Calculations on PbCsCl3 in Pm-3m, #221 (lattice fixed to that of CsPbBr3) with RPBE yield a ν_VRH of 0.222, an isotropic aggregate VP of 2.344 km/s, an aggregate shear-wave velocity VS of 1.401 km/s and a θD from the mean sound velocity of 128.4 K. Measurements on unstrained PbCsCl3 (cubic perovskite, Pm-3m) find a Poisson's ratio of 0.373 (single crystal, 323 K, isotropic Hill average from single-crystal elastic constants, ultrasonic pulse), a longitudinal speed of sound of 2.594 km/s (single crystal, 323 K, isotropic Hill average from single-crystal elastic constants, ultrasonic pulse), a transverse speed of sound of 1.166 km/s (323 K, isotropic Hill average from single-crystal constants, pulse ultrasonic elastic constants) and a Debye temperature of 119 K (single crystal, 323 K, from elastic constants, isotropic Hill average from single-crystal elastic constants, ultrasonic pulse). With PET-OMAD-S (machine-learned potential), we obtain for Mg7SeTe6 in R-3m, #166 a V/N of 24.9 A^3/atom.